Computed values

According to RPBE//r2SCAN+rVV10, the reaction Zr(acac)4* → Zr vacancy + Zr(acac)4(g) at a top Zr atom (originally bonded to 6 F; already out on the surface, 6.4 Å from its lattice site) on fluorinated monoclinic ZrO2(-111), with 18.0 F per nm² (in a rebuilt form of the surface, 1.33 nm² cell) (remark: not checked against measurements; a state may be metastable; crowded by its periodic images; the surface has many rebuilt forms, and lower ones may exist; the surface is metastable, as it has a lower form) has a ΔE_des of the etch product of -1.00 eV.